DFT results

monoclinic CrF₂ in P2₁/c | r2SCAN+rVV10 | magnetic moment per atom: 1.3 μB per atom
orthorhombic HgNiF₅ in Immm | r2SCAN+U | magnetic moment per atom: 0.1 μB per atom
tetragonal TiNi₂ZnSb₂ in I4̄2d | PBE | magnetic moment per atom: 0.0 μB per atom
trigonal Li₂TeF₆ in P31m | r²SCAN | magnetic moment per atom: 0.0 μB per atom
Li2EuNb2O7 in I4/mmm | r²SCAN (remark: the magnetic order is undecided) | magnetic moment per atom: 0.6 μB per atom
rhombohedral Rh₄Pt₂Al₇ in R3̄m | PBE | magnetic moment per atom: 0.0 μB per atom
Rb2MnS4 in I41/amd | r²SCAN | magnetic moment per atom: 0.0 μB per atom
monoclinic KLiO in C2/c | PBE | magnetic moment per atom: 0.0 μB per atom
AlTaO4 in I41/amd | PBE | magnetic moment per atom: 0.0 μB per atom
Zr2NiGa3 in P63/mmc | r²SCAN | magnetic moment per atom: 0.3 μB per atom
Zr2ReRu5B in I4mm | r²SCAN | magnetic moment per atom: 0.0 μB per atom
orthorhombic KCr₂F₆ in F222 | r2SCAN+U | magnetic moment per atom: 0.0 μB per atom